r²SCAN predicts that Al$_2$BaP$_2$ (space group P2$_1$/c, no. 14) has a Bader volume averaged over Ba sites of 27.6 Å3, a Bader volume averaged over Al sites of 11.7 Å3 and a Bader volume averaged over P sites of 35.4 Å3.
r²SCAN+rVV10 predicts that BaLa2Sb2 (space group P4/mbm) has a Bader volume averaged over Ba sites of 34.0 Å3, a Bader volume averaged over La sites of 27.5 Å3 and a Bader volume averaged over Sb sites of 42.6 Å3.
r²SCAN+rVV10 predicts that RhTl$_2$KCl$_6$ (space group P2$_1$/c, no. 14) has a Bader volume averaged over K sites of 19.9 Å3, a Bader volume averaged over Tl sites of 31.2 Å3, a Bader volume averaged over Rh sites of 13.2 Å3 and a Bader volume averaged over Cl sites of 29.3 Å3.
r²SCAN+rVV10 predicts that C$_3$H$_8$N$_4$O$_2$ (space group P2$_1$/c, no. 14) has a Bader volume averaged over C sites of 7.3 Å3, a Bader volume averaged over H sites of 4.9 Å3, a Bader volume averaged over O sites of 16.2 Å3 and a Bader volume averaged over N sites of 12.0 Å3.
r²SCAN gives Ni$_6$CrTi (space group P-6m2, no. 187) a Bader volume averaged over Ti sites of 8.8 Å3, a Bader volume averaged over Cr sites of 9.8 Å3 and a Bader volume averaged over Ni sites of 11.8 Å3.
r²SCAN gives CaLaO$_4$B (space group Pnma, no. 62) a Bader volume averaged over Ca sites of 12.8 Å3, a Bader volume averaged over La sites of 18.5 Å3, a Bader volume averaged over B sites of 1.8 Å3 and a Bader volume averaged over O sites of 16.9 Å3.
r²SCAN predicts that LaIn2Sn (space group P4/mmm) has a Bader volume averaged over La sites of 23.5 Å3, a Bader volume averaged over In sites of 27.4 Å3 and a Bader volume averaged over Sn sites of 30.9 Å3.
r²SCAN+rVV10 gives Pt$_2$FrTe$_3$ (space group R-3m, no. 166) a Bader volume averaged over Fr sites of 42.7 Å3, a Bader volume averaged over Pt sites of 23.7 Å3 and a Bader volume averaged over Te sites of 36.2 Å3.